## Tl5ScO4 (space group C2/m)
r2SCAN+rVV10 results
calculated density: 8.77 g/cc
decomposition energy (negative if stable): 94 meV atom⁻¹
crystal binding energy relative to isolated atoms: 4.13 eV per atom

## Mg$_3$SbAs (space group Cmmm, orthorhombic)
r2SCAN+rVV10 results
calculated density: 3.49 g/cc
decomposition energy (negative if stable): 28 meV atom⁻¹
crystal binding energy relative to isolated atoms: 2.87 eV per atom

## Au$_3$Cs$_3$As$_2$ (space group P6$_3$mc, hexagonal)
r2SCAN+rVV10 results
calculated density: 6.52 g/cc
decomposition energy (negative if stable): 78 meV atom⁻¹
crystal binding energy relative to isolated atoms: 3.00 eV per atom

## Mo$_2$LuLiO$_8$ (space group I-4, tetragonal)
r2SCAN results
calculated density: 5.89 g/cc
decomposition energy (negative if stable): 9 meV atom⁻¹
crystal binding energy relative to isolated atoms: 5.91 eV per atom

## rock-salt RbF (space group Fm-3m, cubic)
r2SCAN results
calculated density: 3.88 g/cc
decomposition energy (negative if stable): -527 meV atom⁻¹
crystal binding energy relative to isolated atoms: 3.68 eV per atom
experiment: density = 3.843 g/cm³ (rock salt, 300 K, X-ray density), cohesive energy = 3.7 eV per atom (from formation heats)

## SnMn$_3$Rb$_2$As$_4$ (space group Cm, monoclinic)
r2SCAN+rVV10 results
calculated density: 4.87 g/cc
crystal binding energy relative to isolated atoms: 3.32 eV per atom

## V$_3$TeCl$_7$ (space group P3m1, trigonal)
r2SCAN+U+rVV10 results
calculated density: 3.27 g/cc
decomposition energy (negative if stable): 142 meV atom⁻¹

## Al$_2$MnO$_5$ (space group C2/m, monoclinic)
r2SCAN+U results
calculated density: 4.05 g/cc
decomposition energy (negative if stable): 107 meV atom⁻¹

## Cs$_2$NiO$_4$ (space group C2/c, monoclinic)
r2SCAN+U results
calculated density: 4.10 g/cc
decomposition energy (negative if stable): 29 meV atom⁻¹

## ordered Hf$_{0.5}$Zr$_{0.5}$Co (space group Fm-3m, cubic)
PBEsol results
calculated density: 10.57 g/cc
DOS at the Fermi level: 1.06 per eV per atom

## Cr2SiB2 (space group P63/mmc), no spin
r2SCAN results
calculated density: 5.44 g/cc
crystal binding energy relative to isolated atoms: 5.06 eV per atom
DOS at the Fermi level: 0.462 per eV per atom

## Co6Fe3S8 (space group R-3m)
PBE results
calculated density: 5.48 g/cc
decomposition energy (negative if stable): 35 meV atom⁻¹
crystal binding energy relative to isolated atoms: 4.53 eV per atom
DOS at the Fermi level: 0.63 per eV per atom

## Na$_7$AsTe$_2$ (space group I4/mmm, tetragonal)
r2SCAN results
calculated density: 2.90 g/cc
decomposition energy (negative if stable): 41 meV atom⁻¹
crystal binding energy relative to isolated atoms: 2.35 eV per atom

## MgAl2S4 (space group R-3m)
r2SCAN results
calculated density: 2.32 g/cc
decomposition energy (negative if stable): 28 meV atom⁻¹
crystal binding energy relative to isolated atoms: 4.33 eV per atom

## Mg$_4$CaO$_5$ (space group C2/m, monoclinic)
r2SCAN results
calculated density: 3.52 g/cc
decomposition energy (negative if stable): 72 meV atom⁻¹
crystal binding energy relative to isolated atoms: 5.26 eV per atom

## NiYLi$_3$Si$_2$ (space group P4/nmm, tetragonal)
PBE results
calculated density: 3.11 g/cc
crystal binding energy relative to isolated atoms: 3.75 eV per atom
DOS at the Fermi level: 0.46 per eV per atom

## PbSiO$_3$ (space group Pnma, orthorhombic)
r2SCAN results
calculated density: 6.17 g/cc
crystal binding energy relative to isolated atoms: 5.55 eV per atom
experiment: PbSiO3 (P2/c): density = 6.49 g/cm³ (crystalline)

## NiUAs$_2$ (space group P4/nmm, tetragonal)
r2SCAN results
calculated density: 10.14 g/cc
decomposition energy (negative if stable): 14 meV atom⁻¹
crystal binding energy relative to isolated atoms: 4.73 eV per atom
DOS at the Fermi level: 0.58 per eV per atom

## CaMgP2Se6 (space group R3)
r2SCAN+rVV10 results
calculated density: 3.92 g/cc
decomposition energy (negative if stable): 28 meV atom⁻¹
crystal binding energy relative to isolated atoms: 3.60 eV per atom

## WScO$_4$ (space group Pnc2, orthorhombic)
r2SCAN+U results
calculated density: 7.05 g/cc
decomposition energy (negative if stable): 23 meV atom⁻¹

## Be$_4$FeCr (space group F-43m, cubic)
r2SCAN results
calculated density: 4.43 g/cc
decomposition energy (negative if stable): 117 meV atom⁻¹
crystal binding energy relative to isolated atoms: 4.02 eV per atom
DOS at the Fermi level: 0.38 per eV per atom

## Ni$_3$ScSi$_2$ (space group P6/mmm, hexagonal)
PBE results
calculated density: 5.80 g/cc
crystal binding energy relative to isolated atoms: 5.28 eV per atom
DOS at the Fermi level: 0.82 per eV per atom

## CoBe5 (space group P-3m1)
r2SCAN results
calculated density: 3.53 g/cc
decomposition energy (negative if stable): 67 meV atom⁻¹
crystal binding energy relative to isolated atoms: 4.04 eV per atom
DOS at the Fermi level: 0.28 per eV per atom
experiment: CoBe5 (phase not stated): density = 3.446 g/cm³ (X-ray density)

## NiI$_2$ (space group Pnma, orthorhombic)
r2SCAN+rVV10 results
calculated density: 6.04 g/cc
decomposition energy (negative if stable): 36 meV atom⁻¹
crystal binding energy relative to isolated atoms: 2.91 eV per atom
experiment: NiI2 (CdCl2 type, R-3m): density = 5.834 g/cm³ (298 K); NiI2 (R-3m): cohesive energy = 2.48 eV per atom (heats of formation)

## beta-SbO$_2$
r2SCAN+D3 results
calculated density: 6.71 g/cc
decomposition energy (negative if stable): -91 meV atom⁻¹
experiment: SbO2 (orthorhombic, Pna21): density = 6.64 g/cm³ (298 K)

## AlCrSe3 (space group Pnma)
PBE results
calculated density: 4.31 g/cc
decomposition energy (negative if stable): -20 meV atom⁻¹
crystal binding energy relative to isolated atoms: 3.80 eV per atom

## Be$_2$OsB$_2$ (space group Imm2, orthorhombic)
PBE results
calculated density: 9.07 g/cc
decomposition energy (negative if stable): 136 meV atom⁻¹
crystal binding energy relative to isolated atoms: 5.74 eV per atom
DOS at the Fermi level: 0.21 per eV per atom

## SiO$_2$ (space group I-43m, cubic)
PBE results
calculated density: 1.71 g/cc
decomposition energy (negative if stable): 6 meV atom⁻¹
crystal binding energy relative to isolated atoms: 6.38 eV per atom
experiment: SiO2 (amorphous, fused quartz glass): density = 2.2 g/cm³ (293 K); SiO2 (phase not stated): cohesive energy = 6.43 eV per atom (heats of formation)

## RuFe$_3$Li$_2$O$_8$ (space group Cc, monoclinic)
r2SCAN+U results
calculated density: 4.72 g/cc
decomposition energy (negative if stable): 41 meV atom⁻¹

## AuI$_2$Br (space group P-1, triclinic)
r2SCAN+rVV10 results
calculated density: 6.31 g/cc
decomposition energy (negative if stable): 8 meV atom⁻¹
crystal binding energy relative to isolated atoms: 2.10 eV per atom

## β-ZnP2 (space group P21/c)
r2SCAN results
calculated density: 3.59 g/cc
decomposition energy (negative if stable): -121 meV atom⁻¹
crystal binding energy relative to isolated atoms: 3.08 eV per atom
experiment: density = 3.55 g/cm³ (β, monoclinic)

## YWO4Cl (space group C2/m)
r2SCAN results
calculated density: 5.06 g/cc
decomposition energy (negative if stable): -31 meV atom⁻¹
crystal binding energy relative to isolated atoms: 6.35 eV per atom